DFT results

Nb2RuCo3 (space group P63/mmc), (10-10) surface, 4.1 Å film by DFT-HSE06 → calculated bandgap 0.0 eV
Ti$_3$Ir$_2$Sn$_3$ (space group P$\bar{6}$2m, hexagonal), point defect Hf$_\text{Ti}$, 1 out of 9 by DFT-r2SCAN → ΔE$_{sub}$ 0.0 eV
MoVS$_4$, sheet by HISS → D(E) averaged from about 0.4 eV below to about 0.4 eV above E$_F$ 0.241 states/eV per atom
ScZrRuIr (space group F-43m), (110) surface, 6.8 Å film by r2SCAN+SOC → work function 4.3 eV